DFT results

TiNbGe4 [F222, No. 22], tantalum substitutional on titanium, 25% Ta-doped | r2SCAN | lattice parameter a: 5.015 Å | b-axis length: 8.724 Å | c lattice constant: 8.817 Å | average nearest-neighbor distance at the 10-coordinate dopant site: 2.813 Å | atomic volume change ΔΩ/Ω0: 0.321 %
CdZnNbVO7 [P1, No. 1], bismuth substitutional on cadmium, 1 out of 4 | PBE | lattice parameter a: 5.408 Å | b-axis length: 5.414 Å | c lattice constant: 5.934 Å | average nearest-neighbor distance at the 6-coordinate dopant site: 2.365 Å | atomic volume change ΔΩ/Ω0: 1.174 %
HfNCl [R-3m], O substituting for Cl, under +1.6% of biaxial strain in the (0001) plane (on the ordered crystal's own axes), 12.5% O | PBE+D3(BJ) | lattice parameter a: 3.631 Å | c lattice constant: 27.33 Å | average nearest-neighbor distance at the 6-coordinate dopant site: 2.389 Å | atomic volume change ΔΩ/Ω0: -0.036 %
CuAu-ordered InGaP2 [P-4m2] | PBEsol | lattice parameter a: 3.988 Å | c lattice constant: 5.692 Å | density ρ: 4.522 g/cm3 | mean nearest-neighbour (NN) spacing: 2.417 Å | mean bond length at the In site for 4-fold coordination: 2.521 Å
TlGaTe2 [I4/mcm, No. 140] | PBEsol | lattice parameter a: 8.348 Å | c lattice constant: 6.766 Å | density ρ: 7.457 g/cm3 | mean nearest-neighbour (NN) spacing: 2.838 Å | shortest interatomic contact: 2.656 Å [observed: a = 8.43, c = 6.858 Å (TlSe type, 298 K, X-ray powder diffraction)]
Ga3PAs2 [P63mc], Zn substituting for Ga (next to 4 As), 1 in 18 | PBEsol | lattice parameter a: 3.921 Å | c lattice constant: 19.54 Å | average nearest-neighbor distance at the 4-coordinate dopant site: 2.410 Å | atomic volume change ΔΩ/Ω0: -0.362 %
NiFe [P-6m2, No. 187] | PBEsol | lattice parameter a: 2.471 Å | c lattice constant: 4.058 Å
Cd3ZnTe4 [P-43m] | PBEsol | lattice parameter a: 6.385 Å | density ρ: 5.824 g/cm3 | mean nearest-neighbour (NN) spacing: 2.708 Å | mean bond length at the Te site for 4-fold coordination: 2.766 Å